First-principles data

Compound  System  Functional  Remark  Change in ionization potential relative to the bare film (from the bulk VBM, averaged over both surfaces) [eV]
substrate-free HfO2 film with a thickness of 8 cation layers, cut parallel to the (011) plane of the polar Pca21 crystal  polar c axis, coverage of 1 HF per 37 Å² on each face  r2SCAN+rVV10  not checked against measurements; the bare film is only metastable; it may have no barrier to the lower form; sensitive to the arrangement of H; only metastable  1.78
vacuum-separated Hf0.5Zr0.5O2 (111) slab containing 5 cation planes and constructed from the nonpolar orthorhombic structure (space group Pbcn)  indexed with a = 4.9 Å, b = 5.7 Å, c = 5.2 Å, Hf and Zr on alternating planes, each surface with 2 NH in place of O per 48 Å²  one-shot HSE06 on r2SCAN+rVV10 orbitals and geometries  not checked against measurements; the bare film is only metastable; it may have no barrier to the lower form; sensitive to the arrangement of H; only metastable  -0.67
unsupported 6-cation-layer ZrO2 (001) slab cleaved from the tetragonal P42/nmc phase  planes indexed using lattice constants 3.6, 3.6, 5.2 Å, surface oxygen replaced by NH, 1 on each face of the 26 Å² cell  r2SCAN+rVV10  not checked against measurements; the bare film is only metastable; sensitive to the arrangement of H  -0.99
unsupported (100) thin film of β-phase (C2/m) Ga2O3 with a thickness of 6 cation layers  12.2 × 3.0 × 5.8 Å cell setting, 2×1 lateral supercell, uptake of 5 H2O per 35 Å² of each surface  one-shot HSE06 on r2SCAN+rVV10 orbitals and geometries  not checked against measurements; some molecules are loosely bound and turn easily; sensitive to the arrangement of H  -1.61